compound	space group	method	result
WYO$_4$	C2	r2SCAN+U	maximum spin moment within an atomic sphere 0.83 Bohr magnetons
Ti6FeAl2	P-62m	DFT (r2SCAN)	maximum spin moment within an atomic sphere 0.50 Bohr magnetons
PuSr$_2$O$_5$	C2/c	r2SCAN+U	maximum spin moment within an atomic sphere 2.00 Bohr magnetons; energy by which the best altermagnetic configuration is favored over the best non-altermagnetic one -9.7 meV per magnetic atom
Cr$_4$NiZnO$_8$	Cm	r2SCAN+U	maximum spin moment within an atomic sphere 2.43 Bohr magnetons